[r2SCAN meta-GGA] nickel, ISPIN = 1 (remark: doubtful): electronic DOS in a window of about ±0.4 eV centered on the Fermi energy = 2.039 states/eV per atom
[r²SCAN+D3(BJ)] Y2Bi2PCl (P3m1, no. 156): electronic DOS in a window of about ±0.4 eV centered on the Fermi energy = 0.627 states/eV per atom
[DFT (PBE)] Co3N4 (Fd-3m), on the lattice of Co3O4 (remark: doubtful): electronic DOS in a window of about ±0.4 eV centered on the Fermi energy = 0.842 states/eV per atom
[r2SCAN meta-GGA] Ta5MoN6 (P-6m2, no. 187), (0001) plane strained biaxially by -1.2%: electronic DOS in a window of about ±0.4 eV centered on the Fermi energy = 0.173 states/eV per atom, E_strained − E_unstrained = 8.256 meV per atom, ⟨σ_∥⟩ (tension positive) = -9.948 GPa
[r2SCAN meta-GGA] CsW3Cl9 (P-3), +1.6% biaxial strain in the (0001) plane (remark: doubtful: the average over energy may be far from the value at the Fermi level itself, and can even change the other way): electronic DOS in a window of about ±0.4 eV centered on the Fermi energy = 0.356 states/eV per atom
[DFT-LDA] Rb4FeSbCl12 (P4/mmm), -1% biaxial strain in the (001) plane: electronic DOS in a window of about ±0.4 eV centered on the Fermi energy = 0.274 states/eV per atom, spin polarization around the Fermi energy = 14.84 %, maximum atom-resolved spin moment = 3.849 μ_B
[PBE+D3] Bi2Te (P-3m1, no. 164), (0001) plane strained biaxially by +0.75% (remark: doubtful): electronic DOS in a window of about ±0.4 eV centered on the Fermi energy = 0.563 states/eV per atom
[r2SCAN meta-GGA] CrTaNbC3 (Amm2, no. 38), FM (remark: doubtful): electronic DOS in a window of about ±0.4 eV centered on the Fermi energy = 0.239 states/eV per atom, spin polarization around the Fermi energy = -5.49 %
[r2SCAN meta-GGA] Ta4WVC6 (P3m1, no. 156): electronic DOS in a window of about ±0.4 eV centered on the Fermi energy = 0.360 states/eV per atom
[DFT (PBEsol)] HfSn3Se8 (P-4m2, no. 115): electronic DOS in a window of about ±0.4 eV centered on the Fermi energy = 0.263 states/eV per atom
[r2SCAN meta-GGA] Ti2NbCo9 (Cmmm, no. 65), uniaxial strain ∥ [100]: +2.4%: electronic DOS in a window of about ±0.4 eV centered on the Fermi energy = 1.093 states/eV per atom, E_strained − E_unstrained = 6.339 meV per atom, uniaxial stress (+ tensile, − compressive) = 7.687 GPa
[AM05] Ti3Mo3Al2C4 (P-3m1, no. 164), P = 4 GPa (remark: doubtful: the average over energy may be far from the value at the Fermi level itself, and can even change the other way): electronic DOS in a window of about ±0.4 eV centered on the Fermi energy = 0.441 states/eV per atom
[r2SCAN meta-GGA] NbW2C3 (P3m1, no. 156), P3m1 ordered phase, 17% dissimilar pairs: electronic DOS in a window of about ±0.4 eV centered on the Fermi energy = 0.486 states/eV per atom
[DFT-LDA] ordered Si0.5Ge2.5Sb4 (Pm, no. 6): electronic DOS in a window of about ±0.4 eV centered on the Fermi energy = 0.328 states/eV per atom
[r2SCAN meta-GGA] TiTaMoAl9 (Fmm2, no. 42): electronic DOS in a window of about ±0.4 eV centered on the Fermi energy = 0.223 states/eV per atom
[DFT (PBE)] Hf3Zr4N7 (Immm), on the lattice of Hf3Ti4N7: electronic DOS in a window of about ±0.4 eV centered on the Fermi energy = 0.279 states/eV per atom
[DFT (PBE)] NbTi2C2Si (P-6m2, no. 187) (remark: doubtful: the average over energy may be far from the value at the Fermi level itself, and can even change the other way): electronic DOS in a window of about ±0.4 eV centered on the Fermi energy = 0.380 states/eV per atom
[DFT (PBE)] PdRu5GeSi5 (Pmm2, no. 25), using the PdNi5GeSi5 cell parameters: electronic DOS in a window of about ±0.4 eV centered on the Fermi energy = 0.666 states/eV per atom
[LDA (VWN)] Co3NiSi8 (Cmmm, no. 65), P = 15 GPa: electronic DOS in a window of about ±0.4 eV centered on the Fermi energy = 0.235 states/eV per atom
[DFT (PBE)] Ti3C2Ge (P63/mmc, no. 194), (0001) plane strained biaxially by +1.2%: electronic DOS in a window of about ±0.4 eV centered on the Fermi energy = 0.324 states/eV per atom, E_strained − E_unstrained = 4.177 meV per atom, ⟨σ_∥⟩ (tension positive) = 4.556 GPa
[DFT (PBE)] ordered WTaS0.5Se3.5 (P3m1, no. 156): electronic DOS in a window of about ±0.4 eV centered on the Fermi energy = 0.354 states/eV per atom
[DFT (PBEsol)] Ca2In (Pnma), -2% biaxial strain in the (001) plane: electronic DOS in a window of about ±0.4 eV centered on the Fermi energy = 0.778 states/eV per atom, E_strained − E_unstrained = 5.129 meV per atom, ⟨σ_∥⟩ (tension positive) = -1.316 GPa
[DFT (PBE)] Ti2TaRh6Pt3 (Pmm2), on the lattice of Ti2TaCo6Pt3: electronic DOS in a window of about ±0.4 eV centered on the Fermi energy = 0.455 states/eV per atom
[GFN1-xTB (tight binding)] SnSi5Ge5C (Pm, no. 6), uniaxial strain ∥ [100]: -2%: electronic DOS in a window of about ±0.4 eV centered on the Fermi energy = 0.150 states/eV per atom, E_strained − E_unstrained = 2.582 meV per atom, uniaxial stress (+ tensile, − compressive) = -1.960 GPa